First-principles data

PBE0-D3(BJ)//ωB97X-D3(BJ) gives gaseous SiCl3(dmp) (name: trichloro(3-dimethylaminopropyl)silane) (remark: not checked against measurements) a vertical ionisation energy (VIE) of 8.42 eV, an ionization energy (adiabatic) of 7.54 eV, an adiabatic electron affinity of 0.41 eV and an anion vertical detachment energy of 2.26 eV. B2GP-PLYP-D3(BJ)//ωB97X-D3(BJ) gives gaseous CoCl2(tmeda) (name: dichloro(tetramethylethylenediamine)cobalt) (remark: not checked against measurements) a vertical ionisation energy (VIE) of 8.15 eV, an ionization energy (adiabatic) of 7.86 eV, an EA_vert of 0.49 eV, an adiabatic electron affinity of 0.72 eV and an anion vertical detachment energy of 0.98 eV. PBE0-D3(BJ)//ωB97X-D3(BJ) predicts that gaseous ZnHBr (name: bromohydridozinc) (remark: not checked against measurements) has a vertical ionisation energy (VIE) of 10.67 eV, an ionization energy (adiabatic) of 10.49 eV, an adiabatic electron affinity of 0.42 eV and an anion vertical detachment energy of 1.46 eV. PBE0-D3(BJ)//ωB97X-D3(BJ) gives gaseous SnMe(OH)3 (name: trihydroxo(methyl)tin) (remark: not checked against measurements) a vertical ionisation energy (VIE) of 10.35 eV, an ionization energy (adiabatic) of 9.80 eV, an adiabatic electron affinity of 0.45 eV and an anion vertical detachment energy of 1.99 eV. PBE0-D3(BJ)//ωB97X-D3(BJ) gives gaseous Ge(OH)(acac) (name: (acetylacetonato)(hydroxo)germanium) (remark: not checked against measurements) a vertical ionisation energy (VIE) of 8.55 eV, an ionization energy (adiabatic) of 7.86 eV, an EA_vert of 0.15 eV, an adiabatic electron affinity of 0.70 eV and an anion vertical detachment energy of 1.13 eV. PBE0-D3(BJ)//ωB97X-D3(BJ) predicts that gaseous SiF3(hfac) (name: trifluoro(hexafluoroacetylacetonato)silane) (remark: not checked against measurements) has a vertical ionisation energy (VIE) of 11.04 eV, an IE_ad (rearranged cation structure) of 10.39 eV, an EA_vert of 1.71 eV, an adiabatic electron affinity of 2.91 eV and an anion vertical detachment energy of 3.48 eV. PBE0-D3(BJ)//ωB97X-D3(BJ) gives gaseous HfF4(NMe3) (name: tetrafluoro(trimethylamine)hafnium) (remark: not checked against measurements) a vertical ionisation energy (VIE) of 10.59 eV and an AIE (cation is a loosely bound fragment complex) of 8.49 eV. PBE0-D3(BJ)//ωB97X-D3(BJ) gives gaseous GeF3Cl (name: chlorotrifluorogermane) a vertical ionisation energy (VIE) of 13.28 eV. CCSD(T)//ωB97X-D3(BJ) gives gaseous SiF(NH2) (name: amidofluorosilicon) (remark: not checked against measurements) a vertical ionisation energy (VIE) of 9.82 eV and an ionization energy (adiabatic) of 9.35 eV. PBE0-D3(BJ)//ωB97X-D3(BJ) gives gaseous AlMe3(NHMe2) (name: (dimethylamine)trimethylaluminium) (remark: not checked against measurements) a vertical ionisation energy (VIE) of 8.58 eV and an ionization energy (adiabatic) of 7.71 eV. r2SCAN-D4//ωB97X-D3(BJ) gives gaseous SiH2(NMe2) (name: (dimethylamido)dihydridosilicon) (remark: not checked against measurements) a vertical ionisation energy (VIE) of 7.06 eV, an ionization energy (adiabatic) of 6.42 eV, an EA_vert of 0.24 eV, an adiabatic electron affinity of 0.96 eV and an anion vertical detachment energy of 1.75 eV. r2SCAN-D4//ωB97X-D3(BJ) gives gaseous Co(CO)(NO)(NCMe) (name: (acetonitrile)(carbonyl)(nitrosyl)cobalt) (remark: not checked against measurements) a vertical ionisation energy (VIE) of 6.78 eV and an ionization energy (adiabatic) of 6.75 eV. B2GP-PLYP-D3(BJ)//ωB97X-D3(BJ) predicts that gaseous GaMe2(OiPr) (name: isopropoxodimethylgallium) (remark: not checked against measurements) has a vertical ionisation energy (VIE) of 9.59 eV, an ionization energy (adiabatic) of 8.73 eV, an adiabatic electron affinity of 0.00 eV and an anion vertical detachment energy of 0.93 eV. B2GP-PLYP-D3(BJ)//ωB97X-D3(BJ) predicts that gaseous MnCl(CO)3 (name: tricarbonylchloromanganese) (remark: not checked against measurements; the double hybrid and the other functionals disagree) has a vertical ionisation energy (VIE) of 10.08 eV. PBE0-D3(BJ)//ωB97X-D3(BJ) predicts that gaseous BrF3 (name: bromine trifluoride) (remark: not checked against measurements) has a vertical ionisation energy (VIE) of 12.10 eV, an ionization energy (adiabatic) of 11.87 eV, an EA_vert of 1.54 eV, an adiabatic electron affinity of 3.37 eV and an anion vertical detachment energy of 4.94 eV. PBE0-D3(BJ)//ωB97X-D3(BJ) predicts that gaseous W(CO)4(NH3) (name: amminetetracarbonyltungsten) (remark: not checked against measurements) has a vertical ionisation energy (VIE) of 7.55 eV, an ionization energy (adiabatic) of 7.41 eV, an EA_vert of 1.05 eV, an adiabatic electron affinity of 1.32 eV and an anion vertical detachment energy of 1.62 eV. ωB97M-V//ωB97X-D3(BJ) predicts that gaseous GaMe2(OSiMe3) (name: dimethyl(trimethylsiloxo)gallium) (remark: not checked against measurements) has a vertical ionisation energy (VIE) of 9.53 eV, an ionization energy (adiabatic) of 8.69 eV, an adiabatic electron affinity of 0.15 eV and an anion vertical detachment energy of 1.19 eV. CCSD(T)//ωB97X-D3(BJ) predicts that gaseous Mg(NH2)(NEtMe) (name: amido(ethylmethylamido)magnesium) (remark: not checked against measurements) has a vertical ionisation energy (VIE) of 7.49 eV, an ionization energy (adiabatic) of 7.23 eV, an adiabatic electron affinity of 0.28 eV and an anion vertical detachment energy of 0.88 eV. r2SCAN-D4//ωB97X-D3(BJ) predicts that gaseous AsCl2(NHMe) (name: dichloro(methylamino)arsine) (remark: not checked against measurements) has a vertical ionisation energy (VIE) of 9.45 eV, an adiabatic electron affinity of 1.51 eV and an anion vertical detachment energy of 2.82 eV. PBE0-D3(BJ)//ωB97X-D3(BJ) gives gaseous tmeda (name: tetramethylethylenediamine) a vertical ionisation energy (VIE) of 7.70 eV and an ionization energy (adiabatic) of 6.79 eV. B2GP-PLYP-D3(BJ)//ωB97X-D3(BJ) gives gaseous SiF2(SH) (name: difluoro(sulfanyl)silicon) (remark: not checked against measurements) a vertical ionisation energy (VIE) of 9.21 eV, an ionization energy (adiabatic) of 7.88 eV, an EA_vert of 1.42 eV, an adiabatic electron affinity of 2.25 eV and an anion vertical detachment energy of 2.93 eV. CCSD(T)//ωB97X-D3(BJ) gives gaseous Ir(SiH3)(CO)3 (name: tricarbonyl(silyl)iridium) (remark: not checked against measurements) a vertical ionisation energy (VIE) of 8.81 eV, an ionization energy (adiabatic) of 8.32 eV, an EA_vert of 1.42 eV, an adiabatic electron affinity of 1.90 eV and an anion vertical detachment energy of 2.59 eV. ωB97M-V//ωB97X-D3(BJ) gives gaseous GeH2I2 (name: diiodogermane) a vertical ionisation energy (VIE) of 9.47 eV. PBE0-D3(BJ)//ωB97X-D3(BJ) gives gaseous Sb(SiH3) (name: (silyl)antimony) (remark: not checked against measurements) a vertical ionisation energy (VIE) of 8.41 eV, an ionization energy (adiabatic) of 8.28 eV, an EA_vert of 1.53 eV, an adiabatic electron affinity of 1.64 eV and an anion vertical detachment energy of 1.70 eV.